Simulation summary

Formula, Space group, Functional, Result
Pd2PTe2, No. 194, r²SCAN+rVV10, unscreened Drude plasma energy 5.02 eV; lowest principal unscreened plasma frequency 4.88 eV; energy of the lowest-lying plasmon 18.55 eV; plasmonic FOM (−Re ε/Im ε) at 633 nm 0.56; percentage of solar radiation absorbed by an opaque slab 26 %; T_lum (film thickness 10 nm) 23 %
Rh6PtAl, No. 12, r2SCAN, unscreened Drude plasma energy 3.67 eV; lowest principal unscreened plasma frequency 3.29 eV; plasmonic FOM (−Re ε/Im ε) at 633 nm 0.89; percentage of solar radiation absorbed by an opaque slab 23 %; T_lum (film thickness 10 nm) 12 %; hyperbolic spectral bandwidth Δ(ħω) 0.00 eV
Mg5Ag4Al4, No. 87, r2SCAN, unscreened Drude plasma energy 5.79 eV; lowest principal unscreened plasma frequency 5.29 eV; energy of the lowest-lying plasmon 11.32 eV; plasmonic FOM (−Re ε/Im ε) at 633 nm 0.95; percentage of solar radiation absorbed by an opaque slab 19 %; T_lum (film thickness 10 nm) 16 %
Zr3Ti4, No. 176, r2SCAN, unscreened Drude plasma energy 2.49 eV; lowest principal unscreened plasma frequency 2.19 eV; energy of the lowest-lying plasmon 9.48 eV; plasmonic FOM (−Re ε/Im ε) at 633 nm 0.09; percentage of solar radiation absorbed by an opaque slab 38 %; T_lum (film thickness 10 nm) 17 %
Ca2PdAg, No. 123, r2SCAN, unscreened Drude plasma energy 5.52 eV; lowest principal unscreened plasma frequency 5.45 eV; energy of the lowest-lying plasmon 10.32 eV; plasmonic FOM (−Re ε/Im ε) at 633 nm 1.6; percentage of solar radiation absorbed by an opaque slab 29 %; T_lum (film thickness 10 nm) 51 %
TiNb2B4, No. 71, r2SCAN, unscreened Drude plasma energy 4.25 eV; lowest principal unscreened plasma frequency 4.10 eV; energy of the lowest-lying plasmon 22.59 eV; percentage of solar radiation absorbed by an opaque slab 43 %; T_lum (film thickness 10 nm) 23 %; hyperbolic spectral bandwidth Δ(ħω) 0.00 eV
CrFe3, No. 223, r2SCAN, unscreened Drude plasma energy 3.54 eV; energy of the lowest-lying plasmon 11.41 eV; plasmonic FOM (−Re ε/Im ε) at 633 nm 0.09; percentage of solar radiation absorbed by an opaque slab 41 %; T_lum (film thickness 10 nm) 15 %; mean interband ε″ (800–2500 nm) 31
CaMgNiGe2, No. 119, r2SCAN, unscreened Drude plasma energy 4.05 eV; lowest principal unscreened plasma frequency 3.73 eV; energy of the lowest-lying plasmon 14.66 eV; percentage of solar radiation absorbed by an opaque slab 49 %; T_lum (film thickness 10 nm) 29 %; hyperbolic spectral bandwidth Δ(ħω) 0.00 eV
Sb2Se, No. 10, r²SCAN+rVV10, unscreened Drude plasma energy 6.95 eV; lowest principal unscreened plasma frequency 6.36 eV; energy of the lowest-lying plasmon 16.60 eV; plasmonic FOM (−Re ε/Im ε) at 633 nm 1.1; percentage of solar radiation absorbed by an opaque slab 21 %; T_lum (film thickness 10 nm) 17 %
Y3Pd3Ag2, No. 193, r2SCAN, unscreened Drude plasma energy 3.47 eV; lowest principal unscreened plasma frequency 3.05 eV; energy of the lowest-lying plasmon 9.30 eV; plasmonic FOM (−Re ε/Im ε) at 633 nm 0.77; percentage of solar radiation absorbed by an opaque slab 38 %; T_lum (film thickness 10 nm) 45 %
Pt2Ag2Au3, No. 12, r2SCAN, unscreened Drude plasma energy 5.50 eV; lowest principal unscreened plasma frequency 5.21 eV; energy of the lowest-lying plasmon 22.87 eV; plasmonic FOM (−Re ε/Im ε) at 633 nm 0.42; percentage of solar radiation absorbed by an opaque slab 34 %; T_lum (film thickness 10 nm) 25 %
Ir6Zn5Ge, No. 65, r2SCAN, unscreened Drude plasma energy 6.87 eV; lowest principal unscreened plasma frequency 6.63 eV; energy of the lowest-lying plasmon 20.08 eV; percentage of solar radiation absorbed by an opaque slab 38 %; T_lum (film thickness 10 nm) 33 %; hyperbolic spectral bandwidth Δ(ħω) 0.00 eV
MgScS2, No. 166, r2SCAN, unscreened Drude plasma energy 4.00 eV; lowest principal unscreened plasma frequency 2.69 eV; energy of the lowest-lying plasmon 1.93 eV; extent of the optically clear region above the plasmon energy 0.00 eV; percentage of solar radiation absorbed by an opaque slab 62 %; T_lum (film thickness 10 nm) 88 %
Ca3Pd4As4, No. 47, r2SCAN, unscreened Drude plasma energy 3.20 eV; lowest principal unscreened plasma frequency 2.67 eV; energy of the lowest-lying plasmon 14.35 eV; percentage of solar radiation absorbed by an opaque slab 53 %; T_lum (film thickness 10 nm) 41 %; hyperbolic spectral bandwidth Δ(ħω) 0.00 eV
Ta3Ru4Zn, P4/mmm, r2SCAN, unscreened Drude plasma energy 3.43 eV; lowest principal unscreened plasma frequency 3.33 eV; energy of the lowest-lying plasmon 16.47 eV; percentage of solar radiation absorbed by an opaque slab 45 %; T_lum (film thickness 10 nm) 15 %; hyperbolic spectral bandwidth Δ(ħω) 0.00 eV
ScRhAl5, No. 123, r2SCAN, unscreened Drude plasma energy 4.93 eV; lowest principal unscreened plasma frequency 4.06 eV; energy of the lowest-lying plasmon 16.59 eV; percentage of solar radiation absorbed by an opaque slab 44 %; T_lum (film thickness 10 nm) 22 %; hyperbolic spectral bandwidth Δ(ħω) 0.00 eV
W2CoRh, No. 123, r2SCAN, unscreened Drude plasma energy 5.96 eV; lowest principal unscreened plasma frequency 4.46 eV; energy of the lowest-lying plasmon 10.03 eV; percentage of solar radiation absorbed by an opaque slab 37 %; T_lum (film thickness 10 nm) 13 %; hyperbolic spectral bandwidth Δ(ħω) 0.00 eV
Pr3Sn5, No. 63, r2SCAN, unscreened Drude plasma energy 2.49 eV; lowest principal unscreened plasma frequency 2.32 eV; energy of the lowest-lying plasmon 13.33 eV; percentage of solar radiation absorbed by an opaque slab 42 %; T_lum (film thickness 10 nm) 19 %; hyperbolic spectral bandwidth Δ(ħω) 0.00 eV
CaNi2Zn5, Immm, r2SCAN, unscreened Drude plasma energy 5.58 eV; lowest principal unscreened plasma frequency 5.35 eV; energy of the lowest-lying plasmon 11.47 eV; plasmonic FOM (−Re ε/Im ε) at 633 nm 0.95; percentage of solar radiation absorbed by an opaque slab 27 %; T_lum (film thickness 10 nm) 31 %
ScNbPd14, No. 123, r2SCAN, unscreened Drude plasma energy 3.88 eV; lowest principal unscreened plasma frequency 3.36 eV; energy of the lowest-lying plasmon 8.48 eV; plasmonic FOM (−Re ε/Im ε) at 633 nm 0.25; percentage of solar radiation absorbed by an opaque slab 35 %; T_lum (film thickness 10 nm) 16 %
Sr2Cu2Al, No. 15, r2SCAN, unscreened Drude plasma energy 3.06 eV; lowest principal unscreened plasma frequency 2.32 eV; energy of the lowest-lying plasmon 10.04 eV; plasmonic FOM (−Re ε/Im ε) at 633 nm 0.64; percentage of solar radiation absorbed by an opaque slab 35 %; T_lum (film thickness 10 nm) 36 %
Y6As2PTe3, No. 12, r²SCAN+rVV10, unscreened Drude plasma energy 3.29 eV; lowest principal unscreened plasma frequency 2.41 eV; energy of the lowest-lying plasmon 16.24 eV; percentage of solar radiation absorbed by an opaque slab 61 %; T_lum (film thickness 10 nm) 57 %; hyperbolic spectral bandwidth Δ(ħω) 0.48 eV
TiVCP, P-3m1, r2SCAN, unscreened Drude plasma energy 2.87 eV; energy of the lowest-lying plasmon 21.90 eV; percentage of solar radiation absorbed by an opaque slab 44 %; T_lum (film thickness 10 nm) 25 %; hyperbolic spectral bandwidth Δ(ħω) 0.00 eV; mean interband ε″ (800–2500 nm) 43
Fe2RhPt, No. 123, r2SCAN, unscreened Drude plasma energy 4.34 eV; lowest principal unscreened plasma frequency 3.32 eV; energy of the lowest-lying plasmon 23.23 eV; plasmonic FOM (−Re ε/Im ε) at 633 nm 0.04; percentage of solar radiation absorbed by an opaque slab 35 %; T_lum (film thickness 10 nm) 9 %
La4RhIrTe2, No. 10, r²SCAN+rVV10, unscreened Drude plasma energy 3.57 eV; lowest principal unscreened plasma frequency 3.43 eV; energy of the lowest-lying plasmon 12.17 eV; percentage of solar radiation absorbed by an opaque slab 60 %; T_lum (film thickness 10 nm) 35 %; hyperbolic spectral bandwidth Δ(ħω) 0.00 eV
In2Ga9Al, P4/mmm, r2SCAN, unscreened Drude plasma energy 8.32 eV; lowest principal unscreened plasma frequency 5.70 eV; energy of the lowest-lying plasmon 13.19 eV; plasmonic FOM (−Re ε/Im ε) at 633 nm 2.0; percentage of solar radiation absorbed by an opaque slab 11 %; T_lum (film thickness 10 nm) 9 %
SrSbAs, No. 11, r²SCAN+rVV10, unscreened Drude plasma energy 2.90 eV; lowest principal unscreened plasma frequency 1.27 eV; energy of the lowest-lying plasmon 13.27 eV; plasmonic FOM (−Re ε/Im ε) at 633 nm 0.48; percentage of solar radiation absorbed by an opaque slab 50 %; T_lum (film thickness 10 nm) 40 %
SrIn2Ge, P21/m, r2SCAN, unscreened Drude plasma energy 3.04 eV; lowest principal unscreened plasma frequency 1.73 eV; energy of the lowest-lying plasmon 11.67 eV; plasmonic FOM (−Re ε/Im ε) at 633 nm 0.08; percentage of solar radiation absorbed by an opaque slab 42 %; T_lum (film thickness 10 nm) 21 %
Y4RhCu3, No. 25, r2SCAN, unscreened Drude plasma energy 3.40 eV; lowest principal unscreened plasma frequency 2.33 eV; energy of the lowest-lying plasmon 12.31 eV; plasmonic FOM (−Re ε/Im ε) at 633 nm 0.48; percentage of solar radiation absorbed by an opaque slab 39 %; T_lum (film thickness 10 nm) 34 %
Ca2ZnSn, Amm2, r2SCAN, unscreened Drude plasma energy 2.91 eV; lowest principal unscreened plasma frequency 2.58 eV; energy of the lowest-lying plasmon 11.34 eV; plasmonic FOM (−Re ε/Im ε) at 633 nm 0.27; percentage of solar radiation absorbed by an opaque slab 52 %; T_lum (film thickness 10 nm) 42 %
SrTaRuAs2, I-4m2, r2SCAN, unscreened Drude plasma energy 2.81 eV; lowest principal unscreened plasma frequency 1.20 eV; energy of the lowest-lying plasmon 16.72 eV; percentage of solar radiation absorbed by an opaque slab 55 %; T_lum (film thickness 10 nm) 36 %; hyperbolic spectral bandwidth Δ(ħω) 0.00 eV
La2Ni4Ga3Al, No. 115, r2SCAN, unscreened Drude plasma energy 4.07 eV; lowest principal unscreened plasma frequency 2.81 eV; energy of the lowest-lying plasmon 13.50 eV; plasmonic FOM (−Re ε/Im ε) at 633 nm 0.42; percentage of solar radiation absorbed by an opaque slab 37 %; T_lum (film thickness 10 nm) 30 %